Calculated properties

nickel stannate [R3c], Ni-site Fe, 1 out of 8; mBEEF (remark: doubtful: it includes the strain energy of another functional's geometry); substitution energy 0.15 eV
SrAu2Ge2 [Cmme], Ge-site As (4-fold site), 1 out of 12; DFT (r2SCAN) (remark: doubtful); substitution energy -0.11 eV
Ta4NiP [P4/mcc]; optB86b-vdW (remark: doubtful: it includes the strain energy of another functional's geometry); formation energy -0.46 eV/atom
ZrPt5Zn4(1 1 0) slab [P4/mmm], 8.2 Å thick film; DFT (LDA) (remark: doubtful: it includes the strain energy of another functional's geometry); surface energy 2.27 J/m2
Ti3Pt4Si4 [Immm]; PET-OMat-S (machine-learned potential); shear modulus (Hill average) 69.66 GPa; Young's modulus (Hill average) 185.0 GPa; highest zone-centre vibration of the computed cell 489.5 cm⁻¹; Poisson's ratio (Hill average) 0.328; longitudinal speed of sound in a polycrystal 5.174 km/s; transverse speed of sound in a polycrystal 2.618 km/s
BaSiSe3(0 0 1) slab [C2/m], 21.3 Å thick film; HSEsol; computed band gap 3.11 eV
Fe4RhPt [F-43m]; PBEsol+DMFT; largest lasting moment of a d shell in the paramagnet 2.061 μB; largest instantaneous moment of a d shell 2.507 μB
diamond-cubic germanium, substitutional Br atom, 1 out of 54; DFT (r2SCAN); lattice constant a 5.714 Å; mean distance from the doped site to its 4 nearest neighbours 2.779 Å; change in volume per atom 2.128 %
Y5Ga2Sn [Fmmm]; r2SCAN+SOC; density of states within about 0.4 eV of the Fermi level 0.887 states/eV per atom
Rb3Cd2Cl7 [I4/mmm], (001) surface, 13.1 Å film; DFT (LDA); ionization energy 6.09 eV
Ca2AsH(0 0 1) slab [P4/nmm], 8.1 Å thick film; r2SCAN+rVV10; computed smallest direct gap 1.762 eV
Sn2HfSiO6 [R3], 2D sheet, 1 layer thick; r2SCAN+rVV10; mean distance to the nearest neighbour 1.897 Å; height between the outermost atoms 4.337 Å; lattice constant a 5.059 Å
TiPdNi4 [F-43m], neutral Ti-on-Pd antisite defect, 24-atom supercell; DFT (PBEsol); density of states within about 0.4 eV of the Fermi level 0.957 states/eV per atom
Ca2IrCuN [P4/mmm], neutral missing Ca atom, 30-atom supercell; DFT (PBEsol); density of states within about 0.4 eV of the Fermi level 0.396 states/eV per atom
Zr2Sn, (100)-oriented film, around 8 Å in thickness; hybrid DFT (HSE06); density of states within about 0.2 eV of the Fermi level 0.945 states/eV per atom
tungsten [Im-3m], substitutional Re atom, 1 out of 32; OFR2; substitution energy 0.19 eV